compound & symmetry & system & method & remark & result \\
\hline
o-HfO$_2$ & Pca2$_1$ & Hf-site Y adjacent to an O vacancy & DFT (r2SCAN) & - & metastable (-/2-) level relative to the valence band maximum 4.71 eV; metastable (2-/3-) level relative to the valence band maximum 4.58 eV \\
beta-Ga2O3 & C2/m & F on O's site next to S on O's site & hybrid DFT (HSE06) & - & metastable (4+/3+) level relative to the valence band maximum 0.31 eV; metastable (4+/3+) level's depth below the conduction band minimum 3.87 eV; metastable (3+/2+) level relative to the valence band maximum 1.81 eV; metastable (3+/2+) level's depth below the conduction band minimum 2.37 eV; metastable (2+/+) level relative to the valence band maximum 0.68 eV; metastable (2+/+) level's depth below the conduction band minimum 3.50 eV \\
β-Si$_3$N$_4$ & - & Si-site B adjacent to Si-site P & PBE0 & some electrons of B_Si–P_Si(-4) may be the host's own; B_Si–P_Si(-4) may not be converged & metastable (3-/4-) level relative to the valence band maximum 5.97 eV \\
monoclinic ZrO2 & P21/c & vacancy of Zr next to interstitial H & hybrid DFT (HSE06) & - & metastable (-/2-) level relative to the valence band maximum 2.08 eV; metastable (-/2-) level's depth below the conduction band minimum 3.13 eV; metastable (2-/3-) level relative to the valence band maximum 1.47 eV; metastable (2-/3-) level's depth below the conduction band minimum 3.74 eV \\
hexagonal La$_2$O$_3$ & - & O-site F adjacent to La-site Ge & hybrid DFT (HSE06) & - & metastable (2+/+) level relative to the valence band maximum 3.95 eV; metastable (2+/+) level's depth below the conduction band minimum 1.36 eV; metastable (+/0) level relative to the valence band maximum 2.70 eV; metastable (+/0) level's depth below the conduction band minimum 2.60 eV; metastable (0/-) level relative to the valence band maximum 4.74 eV; metastable (0/-) level's depth below the conduction band minimum 0.57 eV \\
corundum (Al$_2$O$_3$) & - & Al-site Si adjacent to Al-site Zr & DFT (r2SCAN) & - & metastable (2+/+) level relative to the valence band maximum 4.84 eV; metastable (+/0) level relative to the valence band maximum 4.39 eV; metastable (0/-) level relative to the valence band maximum 6.66 eV; metastable (-/2-) level relative to the valence band maximum 6.59 eV \\
cubic Y$_2$O$_3$ & - & Y-site Ca adjacent to an Y vacancy & hybrid DFT (HSE06) & - & metastable (2-/3-) level relative to the valence band maximum 2.14 eV; metastable (2-/3-) level's depth below the conduction band minimum 3.51 eV \\
α-quartz SiO$_2$ & P3$_2$21 & O-site C adjacent to O-site C & hybrid DFT (HSE06) & the host may rearrange around C_O–C_O(+2) & metastable (2+/+) level relative to the valence band maximum 2.12 eV; metastable (2+/+) level's depth below the conduction band minimum 5.66 eV \\
HfZrO4 & Pc & Sc on Hf's site next to interstitial H, an ordered alloy & hybrid DFT (HSE06) & - & metastable (0/-) level relative to the valence band maximum 5.42 eV; metastable (0/-) level's depth below the conduction band minimum 0.16 eV; metastable (-/2-) level relative to the valence band maximum 3.01 eV; metastable (-/2-) level's depth below the conduction band minimum 2.57 eV \\
4H-SiC & - & Si-site P adjacent to the H interstitial & hybrid DFT (HSE06) & - & metastable (2+/+) level relative to the valence band maximum 1.82 eV; metastable (2+/+) level's depth below the conduction band minimum 1.32 eV; metastable (+/0) level relative to the valence band maximum 0.87 eV; metastable (+/0) level's depth below the conduction band minimum 2.27 eV \\
bixbyite Sc$_2$O$_3$ & - & O-site N adjacent to a Sc vacancy & DFT (r2SCAN) & - & metastable (4+/3+) level relative to the valence band maximum 0.85 eV; metastable (3+/2+) level relative to the valence band maximum -0.32 eV; metastable (0/-) level relative to the valence band maximum 2.49 eV; metastable (-/2-) level relative to the valence band maximum 2.63 eV; metastable (2-/3-) level relative to the valence band maximum 1.93 eV \\
tetragonal GeO$_2$ & - & O-site F adjacent to a Ge vacancy & DFT (r2SCAN) & F_O–v_Ge can rearrange into a lower defect & metastable (-/2-) level relative to the valence band maximum 0.58 eV \\